With r²SCAN+rVV10, we obtain for RbYNb6Cl18 in R3 an enthalpy of formation of -1.86 eV/atom.
With DFT-r2SCAN, we obtain for Ca2SnIrO6 in P21/c a formation energy relative to the convex hull of 57 meV per atom, a cohesion energy of 5.30 eV/atom, a crystallographic density D_x of 6.76 g/cm³ and a formation energy with SOC of -2.157 eV/atom.
With r²SCAN+rVV10, we obtain for La7HgBr12 in R-3, #148 a conduction-band effective mass parallel to the ab plane of 29 m₀ and a c-axis electron effective mass of 0.14 m₀.
With r²SCAN+U shifted to the HSE06 gap, we obtain for AgNi(SO4)2 in P-1 a n(0) of 2.40, a high-frequency relative permittivity of 5.78, a n at 589 nm of 1.47, a Δn(λ → ∞) of 1.175, a birefringence at a wavelength of 589 nm of 0.919 and an absorption threshold for vertical transitions at α = 1 μm⁻¹ of 1.30 eV.
With DFT-HSE06, we obtain for Li2TlAsBr6 in R-3, #148 a calculated bandgap energy of 2.96 eV.
Calculations on La3CoZn in C2/m, #12 with DFT-r2SCAN yield a spectral width of the indefinite-permittivity range of 0.00 eV and an average imaginary part of the interband relative permittivity (800–2500 nm) of 49.
With DFT-r2SCAN, we obtain for Cs2PuB2O7 in C2/c, #15 an enthalpy of formation of -2.59 eV/atom.
Calculations on GeSbCl in P2/m, #10 with r²SCAN+rVV10 shifted to the HSE06 gap yield a calculated energy difference ΔE (absorption onset minus band gap) of 0.22 eV, an absorption threshold for vertical transitions at α = 10 μm⁻¹ of 2.32 eV, an absorption coefficient at 589 nm from direct transitions of 3.2 per μm and a maximum theoretical PV efficiency for a 0.5-micrometer-thick absorber (direct absorption only) of 25.1 %.
With r²SCAN+rVV10, we obtain for Ba2N2I in C2/c, #15 an enthalpy of formation of -1.25 eV/atom.
Calculations on La4SnSb2Te in I-4m2, #119 with r²SCAN+rVV10 yield a mean Bader charge on lanthanum atoms of 1.55 e, a mean Bader charge on tin atoms of -1.63 e, a mean Bader charge on antimony atoms of -1.62 e and a mean Bader charge on tellurium atoms of -1.34 e.
Calculations on gaspéite (nickel(II) carbonate) with GW (G0W0 from r²SCAN) yield a calculated minimum direct energy gap of 5.42 eV, a calculated band gap in the presence of spin-orbit coupling of 5.39 eV, a quasiparticle weight at the valence band maximum of 0.71 and a spectral weight of the quasiparticle peak at the CBM of 0.69.
Calculations on ScCo5 in P6/mmm, #191 with DFT-r2SCAN yield a magnetic moment of 1.31 Bohr magnetons per atom.
Calculations on Cs2CdSnO4 in I-4, #82 with DFT-r2SCAN yield an electron occupation of the 5p subshell per tin atom of 1.0, an occupied Sn 5p band center relative to the valence band maximum of -2.48 eV, an electron occupation of the 2p subshell per oxygen atom of 5.2 and an occupied O 2p band center relative to the valence band maximum of -1.23 eV.
Calculations on CaCuGa2Al in I-4m2 with DFT-r2SCAN yield a mean Bader atomic volume of calcium of 14.0 Å^3, a mean Bader atomic volume of copper of 17.6 Å^3, a mean Bader atomic volume of gallium of 24.6 Å^3 and a mean Bader atomic volume of aluminum of 10.8 Å^3.
With DFT-r2SCAN, we obtain for Sr2Pt2Zn3 in C2/m, #12 a shear modulus of 29.6 GPa, an elastic modulus of 77.5 GPa, a Poisson coefficient of 0.31, a crystallographic density D_x of 8.34 g/cm³, a B of 65.7 GPa and a universal anisotropy of 1.1.
With DFT-r2SCAN, we obtain for Ta5VRu6 in Immm, #71 a K_0 of 255 GPa.
With r²SCAN+U, we obtain for CdNp4O12 in C2/m, #12 a mean Bader atomic volume of cadmium of 14.7 Å^3, a mean Bader atomic volume of neptunium of 14.9 Å^3 and a mean Bader atomic volume of oxygen of 15.8 Å^3.
With r²SCAN+rVV10, we obtain for KYPdCl6 in P312 an electron density-of-states effective mass of 13 m₀, an effective density of states for electrons at T = 300 K of 1.2e+21 cm^-3, a spacing of the two lowest conduction bands in the spin channel of the CBM of 0.01 eV, an effective mass (holes) of 22 m₀, a m*_DOS,h of 19 m₀ and an effective density of states for holes at T = 300 K of 2e+21 cm^-3.
Calculations on Y7InSe5 in Cmcm with r²SCAN+rVV10 yield a main component V_zz of the EFG tensor at In of 6.58 ×10²¹ V/m², a (V_xx − V_yy)/V_zz at the In site of 0.21, an unsigned quadrupole coupling constant (QCC) of In of 123 MHz and a highest In NQR frequency of 20.4 MHz.
With r²SCAN+rVV10, we obtain for K2MnNp2Se6 in C2/m, #12 a formation energy relative to the convex hull of 40 meV per atom, a cohesion energy of 4.32 eV/atom, a crystallographic density D_x of 5.42 g/cm³ and a formation energy with SOC of -1.468 eV/atom.
Calculations on MgNbRh2 in Fm-3m with DFT-r2SCAN yield an electron occupation of the 4d subshell per niobium atom of 4.2, an E_F-referenced center of mass of the occupied Nb 4d partial DOS of -3.45 eV, an electron occupation of the 4d subshell per rhodium atom of 8.4 and an E_F-referenced center of mass of the occupied Rh 4d partial DOS of -3.38 eV.
Calculations on La3Au2As4 in C2/m, #12 with r²SCAN+rVV10 yield an ε″ (interband, 0.5 eV) of 23, an ε″ (interband, 0.75 eV) of 15, an ε″ (interband, 1 eV) of 12, an ε″ (interband, 1.25 eV) of 9.1, an ε″ (interband, 1.5 eV) of 12 and an ε″ (interband, 2 eV) of 16.
Calculations on Sc5GeSe5 in C2/m, #12 with DFT-r2SCAN yield a CIE L* of 63, a redness (a*) of 0.00, a CIELAB yellow-blue coordinate b* of -2 and a chroma in the CIE L*a*b* colour space of 2.
With DFT-r2SCAN, we obtain for HfV6P4 in P-6m2 a main component V_zz of the EFG tensor at Hf of -3.87 ×10²¹ V/m², a (V_xx − V_yy)/V_zz at the Hf site of 0.00, an unsigned quadrupole coupling constant (QCC) of Hf of 315 MHz and a highest Hf NQR frequency of 67.5 MHz.
Calculations on Ta4Ir5Ga in Pmmm with DFT-r2SCAN yield a R at λ = 450 nm of 53 %, a R at λ = 550 nm of 51 %, a R at λ = 633 nm of 48 % and a R at λ = 650 nm of 46 %.
Calculations on Sr3Pt2O6 in C2/c, #15 with DFT-r2SCAN yield an electron occupation of the 5d subshell per platinum atom of 8.0, an occupied Pt 5d band center relative to the valence band maximum of -3.19 eV, an electron occupation of the 2p subshell per oxygen atom of 5.1 and an occupied O 2p band center relative to the valence band maximum of -3.38 eV.
Calculations on Y2NiB10 in Pbam, #55 with DFT-r2SCAN yield a distance between nearest boron atoms of 1.65 angstrom, a nearest-neighbour Ni–B distance of 2.06 angstrom and a nearest-neighbour Y–B distance of 2.82 angstrom.
Calculations on stibnite antimony(III) sulfide in Pnma, #62 with r²SCAN+rVV10 yield a mean Bader charge on antimony atoms of 1.28 e and a mean Bader charge on sulfur atoms of -0.85 e.
Calculations on C5H5NO3S in P21/c with r²SCAN+rVV10 yield a calculated minimum direct energy gap of 3.12 eV.
Calculations on MnPd3Pt4 in C2/m, #12 with DFT-r2SCAN yield a magnetic moment of 0.00 Bohr magnetons per atom.
Calculations on Ni2MnV3(PO4)6 in P1, #1 with r²SCAN+U yield a magnetic moment of 0.33 Bohr magnetons per atom.
With DFT-r2SCAN, we obtain for ZrFe4Si2 in Pnnm, #58 an enthalpy of formation of -0.41 eV/atom.